Computed values

compound & space group & system & method & remark & highest phonon wavenumber at q = 0 (without LO–TO splitting) [cm-1] \\
\hline
Ti$_2$Sn & P6$_3$/mmc, hexagonal & - & DFT (r2SCAN) & without LO-TO splitting & 286 \\
ordered Sr$_{0.75}$Ca$_{0.25}$Br$_2$ & I4/mmm, tetragonal & +1.5% uniaxial strain parallel to [001] & hybrid DFT (HSE06) & without LO-TO splitting & 151 \\